First-principles data

We ran HSE06 on an O vacancy with added 2 F near the interface of Al-doped HfO2/SiO2 on Si(001) (0.5 Å into the amorphous SiO2 from interface 2, the first interface of SiO2 with HfO2) (remark: one site in one model; not checked against measurements) and found that its binding energy (positive if bound) relative to 2 free F atoms (charge 0 before and after) is 10.01 eV, its binding energy (positive if bound) relative to 2 free F atoms (Fermi level at the VBM of Si) is 10.01 eV, its binding energy (positive if bound) relative to 2 free F atoms (Fermi level at mid-gap of Si) is 10.01 eV and its binding energy (positive if bound) relative to 2 free F atoms (Fermi level at the CBM of Si) is 10.01 eV.

When a regular As-As bond with added 2 F near the interface of Al2O3 on As-terminated In0.5Ga0.5As(001) (1.2 Å into the In0.5Ga0.5As from interface 2, the lower As-terminated (001) face of In0.5Ga0.5As against Al2O3) is calculated with HSE06 (remark: one site in one model; a lower state of another sort isn't counted; the passivant doesn't stay bonded at the defect; includes a wider rearrangement of the stack; not checked against measurements), the binding energy (positive if bound) relative to 2 free F atoms (Fermi level at mid-gap of In0.5Ga0.5As) is 8.95 eV and the binding energy (positive if bound) relative to 2 free F atoms (Fermi level at the CBM of In0.5Ga0.5As) is 9.36 eV.